Simulation summary

Compound & Symmetry & System & Method & Remark & Result \\
\hline
orthorhombic CdIrSn$_2$ & #63 & - & PBEsol & - & formation energy -0.19 eV/atom \\
orthorhombic LaGaSe$_2$ (010) & #26 & 11.6 Å film & MS0 & - & ionization potential 3.30 eV \\
tetragonal FeCoNi$_3$ (100) & #107 & 4.9 Å film & PET-OMat-S (machine-learned potential) & - & surface energy 2.43 J/m2 \\
kotulskite (palladium monotelluride) & - & (10$\bar{1}$0) facet, 10.8 Å film & r2SCAN & - & mean distance to the nearest neighbour 2.759 Å; distance between the film's outermost nuclei 9.418 Å; shortest distance between two atoms 2.740 Å \\
tetragonal La$_8$SiSb$_5$ & #82 & neutral $\mathrm{N_{i}}$ center, 28-atom cell & r2SCAN & - & density of states within about 0.4 eV of the Fermi level 0.765 states/eV per atom \\
PbO & P212121 & (010) surface, 8.2 Å film & LDA & doubtful: it includes the strain energy of another functional's geometry & surface energy 0.48 J/m2 \\
A15 Ta3Au & Pm-3n & Sn substituting for Au, 1 in 16 & r2SCAN & - & density of states within about 0.4 eV of the Fermi level 1.030 states/eV per atom \\
cubic TaNb$_6$In & #200 & neutral $\mathrm{N_{i}}$ center, 32-atom cell & r2SCAN & - & largest shift of a host atom 0.327 Å \\
tetragonal YRu$_2$Ge$_2$ (100) & #139 & 6.3 Å film & PBEsol & - & density of states within about 0.2 eV of the Fermi level 0.727 states/eV per atom \\
tetragonal SrPd$_4$Si$_4$ & #87 & - & mBEEF & doubtful: it includes the strain energy of another functional's geometry & formation energy -0.70 eV/atom \\
MnRhNiAl & F-43m & (110) surface, 8.3 Å film & vdW-DF-cx & doubtful: it includes the strain energy of another functional's geometry & surface energy 2.29 J/m2 \\
orthorhombic TiTa$_2$NbCo$_8$ & #25 & neutral $\mathrm{v_{Ta}}$ center (next to 12 Co, 2 Nb and 2 Ta), 24-atom cell & r2SCAN & - & mean outward shift of the defect site's first shell of neighbours -0.054 Å; largest shift of a host atom 0.242 Å \\